First-principles data

When an isolated pair of neutral O and Mg atoms (lowest electronic state found, spin-unrestricted) is calculated with scalar-relativistic Hartree-Fock (remark: unlike r2SCAN's), the net number of unpaired spins (0.125 Å apart) is 2.
When a neutral Ti atom interacting with a neutral Bi atom in vacuum (unrestricted formalism, lowest electronic state obtained) is calculated with scalar-relativistic LDA (remark: unlike r2SCAN's), the net number of unpaired spins (1.8 Å apart) is 1 and the net number of unpaired spins (2 Å apart) is 1.